Calculated properties

SrRuGa (space group P4/nmm) was studied in DFT-r2SCAN, where its mean density of states in a window of roughly ±0.2 eV centred on E$_F$ equals 0.601 states/eV per atom.

Within OFR2, the (101) surface of Ti5ZnSb2 (space group I4/mcm) (11.4 Å film) is found to have a mean density of states in a window of roughly ±0.2 eV centred on E$_F$ of 1.025 states/eV per atom.

a (110)-oriented Ir$_8$In surface (space group I4/mmm) (d$_{slab}$ = 11.6 Å) was studied in WC, where its mean density of states in a window of roughly ±0.2 eV centred on E$_F$ equals 1.234 states/eV per atom.

Within mBEEF, CoNi$_2$Sn$_4$ (space group C2/m) is found to have a mean density of states in a window of roughly ±0.2 eV centred on E$_F$ of 0.509 states/eV per atom.

The (10-10) surface of BaNi3 (space group P63/mmc) (10.6 Å film) was studied in DFT-HSE06, where its mean density of states in a window of roughly ±0.2 eV centred on E$_F$ equals 0.413 states/eV per atom.

a (001)-oriented Nb$_2$Mo surface (space group I4/mmm) (d$_{slab}$ = 14.6 Å) was studied in DFT (LDA), where its mean density of states in a window of roughly ±0.2 eV centred on E$_F$ equals 1.056 states/eV per atom.

The (100) surface of Ag5Al4 (space group I4/mmm) (8.7 Å film) was studied in r2SCAN+rVV10, where its mean density of states in a window of roughly ±0.2 eV centred on E$_F$ equals 0.299 states/eV per atom.

a (100)-oriented NiBiTe surface (space group Pmn2$_1$) (d$_{slab}$ = 11.9 Å) was studied in DFT-r2SCAN, where its mean density of states in a window of roughly ±0.2 eV centred on E$_F$ equals 0.597 states/eV per atom.

A (110) film of Sc3RuAg2 (about 9 Å thick (on the ordered crystal's own axes), with Mg for the outermost Ag) was studied in HSE12, where its mean density of states in a window of roughly ±0.2 eV centred on E$_F$ equals 0.685 states/eV per atom.

A (010) thin film of Sc$_3$As$_2$S (~8 Å thick) was studied in DFT-HSE06, where its mean density of states in a window of roughly ±0.2 eV centred on E$_F$ equals 0.245 states/eV per atom.

Within DFT-HSE06, a (10$\bar{1}$0)-oriented YCuIn surface (space group P$\bar{6}$2m) (d$_{slab}$ = 6.4 Å) is found to have a mean density of states in a window of roughly ±0.2 eV centred on E$_F$ of 0.868 states/eV per atom.

Within DFT-r2SCAN, a (110)-oriented ZrTi$_2$Nb$_2$N$_5$ surface (space group I4mm) (d$_{slab}$ = 8.7 Å) is found to have a mean density of states in a window of roughly ±0.2 eV centred on E$_F$ of 0.396 states/eV per atom.